Computed values

Be6NiZn (R-3m) / PBEsol / enthalpy of formation -0.09 eV atom⁻¹
FeGeMn (Pnma) / LDA (remark: doubtful: it includes the strain energy of another functional's geometry) / enthalpy of formation -0.11 eV atom⁻¹